[LDA] NiO (nickel(II) oxide), thin (001)-oriented layer, about 10 Å thick (remark: doubtful): density of states N(E) averaged over approximately E_F ± 0.2 eV = 1.083 states/eV per atom
[PBE] H-phase AlNTi₂, (11-20) surface plane, 4.5 Å film: density of states N(E) averaged over approximately E_F ± 0.2 eV = 0.614 states/eV per atom
[r²SCAN] beta-cobalt, (0 0 1) surface plane, 3.5 Å film: density of states N(E) averaged over approximately E_F ± 0.2 eV = 0.666 states/eV per atom, spin polarization around the Fermi energy = -61.34 %, largest local spin magnetic moment μ_spin = 1.942 μ_B
[PBE] AuGa, thin (001)-oriented layer, about 10 Å thick: density of states N(E) averaged over approximately E_F ± 0.2 eV = 0.473 states/eV per atom
[optB88-vdW] FeMnNiPd (P4mm), (1 1 0) surface plane, 3.8 Å film: density of states N(E) averaged over approximately E_F ± 0.2 eV = 0.879 states/eV per atom, spin polarization around the Fermi energy = -51.47 %, largest local spin magnetic moment μ_spin = 4.047 μ_B
[LDA] GeSiW, thin (100)-oriented layer, about 8 Å thick: density of states N(E) averaged over approximately E_F ± 0.2 eV = 0.555 states/eV per atom
[PBEsol] WC-type chromium monocarbide (P-6m2), (11-20) surface plane, 6.7 Å film (remark: doubtful): density of states N(E) averaged over approximately E_F ± 0.2 eV = 0.643 states/eV per atom
[PBEsol] CHf₂N₂Zr (I4mm), (1 1 0) surface plane, 6.8 Å film: density of states N(E) averaged over approximately E_F ± 0.2 eV = 0.220 states/eV per atom